Computed values

crystal & space group & theory & remark & ΔE$_f$ [eV/atom] & experimental value \\
\hline
palladium(II) fluoride (PdF$_2$) & #205 & LAK & doubtful: it includes the strain energy of another functional's geometry & -1.51 & formation enthalpy -495 kJ/mol (cubic (fluorite-type)) \\
dichromium nitride (Cr$_2$N) & #136 & HSE & - & 0.48 & Cr2N (P-31m): formation enthalpy -131.8 kJ/mol (298.15 K) \\
Al8 Ge1 & #139 & PET-MAD-S 1.6 (machine-learned potential) & - & 0.07 & - \\
Ca2 Ir3 Si1 & #166 & r²SCAN & - & -0.70 & - \\
Co1 Ge1 Ti1 & #186 & HSE & - & -0.40 & - \\
LiGe2As3 & Imm2 & GGA-PBEsol & - & -0.11 & - \\
Al2 Ir2 La1 & #139 & SCAN & doubtful: it includes the strain energy of another functional's geometry & -0.97 & - \\
C$_4$H$_{10}$N$_4$S$_2$ & #14 & r2SCAN+D3(BJ)-ATM & - & -0.11 & - \\